{"compound": "L12 LaPd3", "system": "-2% biaxial strain in the (001) plane", "method": "PET-MAD-S 1.6 (machine-learned potential)", "strain energy [meV/atom]": 8.395, "mean in-plane stress σ∥ (positive = tensile) [GPa]": -3.774}
{"compound": "NbPS", "space_group": "Immm", "system": "+1% uniaxial strain along [100]", "method": "MACE-MPA-0 (machine-learned potential)", "strain energy [meV/atom]": 0.661, "uniaxial stress (tension positive) [GPa]": 1.300}
{"compound": "CuAl7", "space_group": "#12", "system": "-3.6% biaxial strain in the (001) plane", "method": "EAM (force field)", "strain energy [meV/atom]": 33.81, "mean in-plane stress σ∥ (positive = tensile) [GPa]": -10.21}
{"compound": "Hf2ZrSe6", "space_group": "#164", "system": "-2.4% biaxial strain in the (0001) plane", "method": "PBE+D3(BJ)", "strain energy [meV/atom]": 12.41, "mean in-plane stress σ∥ (positive = tensile) [GPa]": -3.326}
{"compound": "tetragonal barium metatitanate", "space_group": "#99", "system": "-3% uniaxial strain along [001]", "method": "SevenNet-0 (machine-learned potential)", "strain energy [meV/atom]": 2.071, "uniaxial stress (tension positive) [GPa]": -1.703}
{"compound": "ReRh", "space_group": "#123", "system": "-1% uniaxial strain along [110]", "method": "PET-OMAD-S (machine-learned potential)", "strain energy [meV/atom]": 1.503, "uniaxial stress (tension positive) [GPa]": -3.405}
{"compound": "Ta2VC3", "space_group": "#71", "system": "+1.5% biaxial strain in the (100) plane", "method": "LDA", "remark": "doubtful", "strain energy [meV/atom]": 8.925}
{"compound": "Sc3In2N5", "space_group": "#139", "system": "+1.5% biaxial strain in the (001) plane", "method": "PBE", "strain energy [meV/atom]": 5.257, "mean in-plane stress σ∥ (positive = tensile) [GPa]": 4.465}
{"compound": "Hf3Zr2S5Te5", "space_group": "P3m1", "system": "+1% biaxial strain in the (0001) plane", "method": "r2SCAN+D3(BJ)", "strain energy [meV/atom]": 1.578, "mean in-plane stress σ∥ (positive = tensile) [GPa]": 1.039}
{"compound": "wurtzite cadmium monosulfide", "system": "-1% uniaxial strain along [11-20]", "method": "Stillinger-Weber (force field)", "strain energy [meV/atom]": 0.827, "uniaxial stress (tension positive) [GPa]": -1.070}
{"compound": "W2Mo", "space_group": "#164", "system": "-1.5% biaxial strain in the (0001) plane", "method": "PBE", "remark": "doubtful", "strain energy [meV/atom]": 11.91}
{"compound": "BiSbSeTe2", "system": "sheet, +2% biaxial strain in its plane", "method": "RPBE", "strain energy [meV/atom]": 5.633, "mean normal membrane stress (tension positive) [N/m]": 1.358}
{"compound": "LiSbTe2", "space_group": "R-3m", "system": "-1% biaxial strain in the (0001) plane", "method": "PET-OMAD-S (machine-learned potential)", "strain energy [meV/atom]": 1.204, "mean in-plane stress σ∥ (positive = tensile) [GPa]": -0.708}
{"compound": "ZrSe2", "system": "sheet, +1.2% uniaxial strain along a shortest lattice vector", "method": "GFN1-xTB (tight binding)", "strain energy [meV/atom]": 0.839, "uniaxial membrane stress (negative in compression) [N/m]": 0.519}
{"compound": "CdMnSSe", "space_group": "#160", "system": "-1% biaxial strain in the (0001) plane", "method": "SevenNet-0 (machine-learned potential)", "strain energy [meV/atom]": 1.612, "mean in-plane stress σ∥ (positive = tensile) [GPa]": -1.242}
{"compound": "Mg4HfTiO8", "space_group": "#17", "system": "+1.6% biaxial strain in the (001) plane", "method": "SevenNet-0 (machine-learned potential)", "strain energy [meV/atom]": 3.396, "mean in-plane stress σ∥ (positive = tensile) [GPa]": 2.902}